* H-phase Ti2AlN, +2.25% shear strain between [0001] and [11-20]: optB88-vdW DOS within ~0.2 eV of E_F 0.477 states/eV per atom, elastic strain energy 2.642 meV atom⁻¹, shear stress τ 2.856 GPa
* Ag1 Au1 Rb2 Se2 (C2/m): PBEsol mean atomic volume 35.3 Å³ per atom
* Cl5 O1 Rb2 W1 (I4mm), +1.5% uniaxial strain along [001], other dimensions held: MS-PBEl DOS within ~0.2 eV of E_F 0.459 states/eV per atom
* Cu1 Hg2 In1 Se4 (I-4), +1% biaxial strain in the (001) plane: SevenNet-0 (machine-learned potential) (remark: without LO-TO splitting) highest Γ-point phonon frequency 186 1/cm
* Pt1 Rh1 Ru1 V1 (Pmmm): r²SCAN DOS within ~0.2 eV of E_F 0.535 states/eV per atom, average v_F 5.016 10⁵ m/s, Drude ħω_p (rms average over x, y and z) 5.494 eV, mean ρ_0 × λ over crystal directions 10.05 10⁻¹⁶ Ω m²
* Mo2 O4 Sr1 (I4_1/amd): HSE06 calculated energy gap 2.43 eV
* Ru5 Si4 Ta1 (P4/mmm): r²SCAN unit cell dimension a 2.912 Å, unit-cell parameter c 15.32 Å, mass density 10.21 g/cc, mean nearest-neighbour distance 2.515 Å, distance from ruthenium to the closest atom in its first coordination shell 2.457 Å, longest Ru–neighbour distance in the first coordination sphere 2.912 Å
* Ag1 Cu1 S1 Se3 Sn1 Sr1 (P1): PBEsol mean atomic volume 24.3 Å³ per atom
* Au1 Ca1 Co1 Ge2 (F222): PBEsol mean atomic volume 17.8 Å³ per atom
* Lu2 S4 Sc1 (Cm): r²SCAN DOS within ~0.4 eV of E_F 0.276 states/eV per atom, highest Γ-point phonon frequency of the simulation cell 352.5 1/cm, mixing energy relative to Sc3S4 and Lu3S4 in the C2/m structure 0.382 meV atom⁻¹
* Ag2AuTeSe3Br (Cm): r²SCAN (remark: doubtful) m_h* (harmonic average over directions) 0.879 m_e
* ordered In0.5Al0.5Sb (P3m1): sX-LDA mean atomic volume 30.7 Å³ per atom